1. amorphous La0.8Si0.2O1.6 on Si: r2SCAN meta-GGA (remark: a learned potential made the glass; this method failed its lab check) insulator density 5.597 g/cm³, insulator's optical permittivity 3.793
2. amorphous Al0.6Ta0.4O1.38N0.35/GaN: r2SCAN meta-GGA (remark: a learned potential made the glass) insulator density 5.490 g/cm³, insulator's optical permittivity 3.770
3. amorphous Hf0.9Lu0.1O1.95/Si: r2SCAN meta-GGA (remark: a learned potential made the glass; this method failed its lab check) insulator density 9.032 g/cm³, insulator's optical permittivity 4.056
4. amorphous Hf0.6Sc0.4O1.8/Ge: r2SCAN meta-GGA (remark: a learned potential made the glass; this method failed its lab check) insulator density 7.008 g/cm³, insulator's optical permittivity 4.088